DFT results

Ti5Ge3 [P63/mcm], neutral Ti vacancy (8-fold site), 32-atom cell, Ge-rich
functional: GGA-PBEsol
ΔEf: 1.3 eV

NiFe [R-3m], (11-20) surface, 7.4 Å film
functional: GGA-PBEsol
vacuum work function: 4.3 eV

TaNb3Mo2 [P-3m1]
functional: GGA-PBEsol
ΔHf: -0.1 eV per atom

B3BiAsSb [No. 156], Se_As, 1 of 4 replaced
functional: GGA-PBEsol
substitutional energy: 1.2 eV

HfGeSi4N8 [No. 160]
functional: GGA-PBE
remark: doubtful: it includes the strain energy of another functional's geometry
ΔH_mix relative to GeSi2N4 (R3m) and HfSi2N4 (R3m): 32.74 meV/atom

Al2GaInO6 [No. 146], neutral Ga_In, 40 atoms/cell
functional: LDA
calculated largest energy gap near the Fermi level: 2.759 eV
calculated energy of the lowest unoccupied state relative to the highest occupied state: 2.759 eV

Sn2TiS3Se3 [No. 156], neutral O_i, 36 atoms/cell
functional: LDA
remark: doubtful: the cells may differ in a second way, such as a distortion that only some of them made, so their differences needn't come from the stated change
calculated energy of the lowest unoccupied state relative to the highest occupied state: 0.194 eV

TiZr2HfN4 [No. 160], neutral Vac_Zr (site 2 of 2), 32-atom simulation cell, with respect to the elemental phases
functional: GGA-PBEsol
ΔEf: 3.1 eV

Pt3ZrSi4 [No. 6], Ge_Si (site 3 of 4), 1 of 16 replaced
functional: GGA-PBE
DOS near EF (about ±0.4 eV): 0.478 states/eV per atom

layered hexagonal AlN, O_N, 1 of 24 replaced
functional: GGA-PBEsol
remark: doubtful
total magnetization of the cell: 0.257 μ_B
largest local spin magnetic moment μ_spin: 0.008 μ_B

W4S7Se [No. 6], neutral Vac_S (site 1 of 7), 24 atoms/cell
functional: PBE+D3(BJ)
average outward displacement of the defect's nearest neighbors: -0.042 Å
largest atomic shift in the host crystal: 0.049 Å

Ta2V [I4/mmm]
functional: PET-MAD-S 1.6 (machine-learned potential)
atomic volume: 17 Å³/atom

Mo2S3Te, 2D form
functional: GGA-PBEsol
ionization potential: 5.4 eV

CuSn3O4 [No. 99], Ga_Cu, 1 of 4 replaced
functional: r²SCAN
DOS near EF (about ±0.4 eV): 0.107 states/eV per atom

TiSiO4 [Cmmm], (010) surface, 6.4 Å film
functional: GGA-PBE
surface formation energy: 0.7 J m⁻²

(11-20) α-NaFeO2-type HfSrN2 surface, 9.9 Å thin film
functional: LDA
ionization potential: 2.9 eV